Calculated properties

With BEEF-vdW, we obtain for tetragonal MgAg2SiS4 (space group I-4) a ΔEf of -0.7 eV atom⁻¹.
With r²SCAN, we obtain for monoclinic Au2AsPO8 (space group C2) (under uniaxial strain of +3.6% in the [010] direction, other dimensions fixed) (remark: doubtful: two programs disagree under PBEsol) a calculated band gap of 2.2 eV.
Calculations on hexagonal InVSe2 (space group P-6m2) (sheared by +2.25% between the [0001] and [1-100] axes) with HSE06 yield a calculated band gap of 0.0 eV.
Calculations on tetragonal Cd2AgAlTe4 (space group I-42m) with r2SCANh yield a calculated band gap of 1.9 eV.
With B1WC, we obtain for SnHfSi2O8 (space group C2/m) a calculated band gap of 4.5 eV.
Calculations on monoclinic ordered Al0.5Ga0.5SbO4 (space group P2) with PBEsol (remark: without LO-TO splitting) yield a maximum zone-center phonon frequency (no LO-TO splitting) of 761 cm^-1.
Calculations on monoclinic SrHfV2O8 (space group C2/m) (uniaxial strain ∥ [001]: +0.75%) with r²SCAN (remark: without LO-TO splitting) yield a maximum zone-center phonon frequency (no LO-TO splitting) of 972 cm^-1.
Calculations on trigonal RbZnAlBr6 (space group P312) with PET-OMAD-S (machine-learned potential) yield a ΔEf of -1.3 eV atom⁻¹.
With r²SCAN, we obtain for monoclinic ZrSiN2O (space group Cc) a Debye characteristic temperature from elastic data of 507.8 K.
With r²SCAN, we obtain for trigonal PbGeSi4 (space group P3m1) a frequency of the lowest Γ-point optical mode (negative values denote imaginary frequencies) of 50.02 cm^-1, a mean κ_lat (T = 300 K) of 33.13 W m-1 K-1, a 300 K lattice thermal conductivity (LTC) transverse to the c axis of 41.08 W m-1 K-1, a c-axis phonon thermal conductivity κph at T = 300 K of 17.23 W m-1 K-1 and a mean phonon thermal conductivity κph at 300 K, excluding phonon-isotope scattering of 36.05 W m-1 K-1.
Calculations on rhombohedral MgSc2HfO6 (space group R3) with r²SCAN yield a c33 of 258.4 GPa, a c44 of 84.86 GPa, a νH of 0.291, a longitudinal acoustic velocity (polycrystalline average) of 7.200 km s⁻¹, a vt (polycrystal) of 3.911 km s⁻¹ and a Debye characteristic temperature from elastic data of 574.2 K.
Calculations on Zn5S2Te3 (space group I-4m2) with PET-OMAD-S (machine-learned potential) yield a ΔEf of -0.5 eV atom⁻¹.
With r²SCAN, we obtain for monoclinic ordered Al1.5Ga0.5SSe2 (space group Cm) an ε∞ (isotropic average) of 4.514 and a polarization-averaged long-wavelength refractive index of 2.125.
With PBEsol, we obtain for triclinic PdAuCuIn (space group P-1) a mean density of states in a window of roughly ±0.4 eV centred on EF of 0.340 states/eV per atom.
Calculations on monoclinic La2Rh2Ag (space group P2/m) with HSE12s yield a frequency of the lowest Γ-point optical mode (negative values denote imaginary frequencies) of 41.01 cm^-1.
Calculations on rhombohedral Li2TlAsI6 (space group R-3) (uniaxial strain ∥ [0001]: +1%) with evGW0@r2SCAN yield a calculated minimum vertical band gap of 3.333 eV.
Calculations on monoclinic Sn3CSi6 (space group Cm) with PBEsol yield a cell volume per atom of 22 Å³/atom.
With HSE06, we obtain for tetragonal V4IrAu (space group P4/mmm) a ΔEf of -0.2 eV atom⁻¹.
With PBEsol, we obtain for tetragonal Cs2CaBr2I2 (space group I4/mmm) a modulus of rigidity (Hill average) of 6.27 GPa, a Young's modulus (Voigt–Reuss–Hill average) of 16.47 GPa, a c11 of 34.82 GPa, a c12 of 7.53 GPa, a c13 of 5.71 GPa and a c33 of 26.00 GPa.
With PBEsol, we obtain for CsLiMnTe2 (space group I-4m2) (+0.8% biaxial strain in the (001) plane) (remark: not the ground state) a calculated band gap of 0.4 eV.
With MACE-MPA-0 (machine-learned potential), we obtain for rhombohedral HIrSSe (space group R3m) an incompressibility of 44 GPa.
With r2SCAN+SOC, we obtain for hexagonal YRuP (space group P-62m) a cell volume per atom of 17 Å³/atom.
Calculations on 1T-NbSe2 (space group P-3m1) (+3.6% shear strain between [11-20] and [0001]) with r2SCAN+D3(BJ) (remark: without LO-TO splitting) yield a maximum zone-center phonon frequency (no LO-TO splitting) of 311 cm^-1.
With HSE06, we obtain for orthorhombic PtCuPTe2 (space group Cmc21) a calculated band gap of 0.0 eV.